First-principles data

Calculations on the Cr<sub>i</sub> defect in 4H-SiC (in the lowest-lying minimum on its diffusion path) with PBEsol (remark: the supercell may bias an open shell's anisotropy; not checked against measurements) yield a minimum principal component of the elastic dipole tensor for q = 0 (positive = expansive) of 0.7 eV, a P<sub>2</sub> (q = 0), elastic dipole tensor eigenvalue with P<sub>1</sub> ≤ P<sub>2</sub> ≤ P<sub>3</sub> (positive for expansion) of 13.8 eV and a largest eigenvalue of the defect force-dipole tensor at charge 0 (positive when the defect expands the lattice) of 13.8 eV.
Calculations on Hg on Hf's site in monoclinic HfO2 (P21/c) (in its lowest form at each charge) with HSE06 (remark: not checked against measurements) yield a minimum principal component of the elastic dipole tensor, charge state -2, Fermi level at the valence band maximum (positive for expansion) of 8.7 eV, an elastic dipole tensor, middle principal component, q = -2, E<sub>F</sub> at VBM, positive if the defect expands the lattice of 13.4 eV and a largest principal value of the elastic dipole tensor in charge state -2 with the Fermi level at the VBM (positive for lattice expansion) of 20.0 eV.
Calculations on the F<sub>i</sub>–O<sub>i</sub> center in diamond cubic Si (ground-state structure at each charge state q) with r²SCAN yield a minimum principal component of the elastic dipole tensor, charge state +1, Fermi level at the valence band maximum (positive for expansion) of 6.1 eV, an elastic dipole tensor, middle principal component, q = +1, E<sub>F</sub> at VBM, positive if the defect expands the lattice of 13.1 eV and a largest principal value of the elastic dipole tensor in charge state +1 with the Fermi level at the VBM (positive for lattice expansion) of 19.3 eV.